First-principles data

| Formula | Space group | Method | Remark | Mixing energy relative to KSr2BiO5 and KCa2BiO5 in the Immm structure [meV per atom] |
|---|---|---|---|---|
| KSrCaBiO5 | Imm2 | r2SCAN+D4 | doubtful: the cell and its end members may not have kept one structure | 9.112 |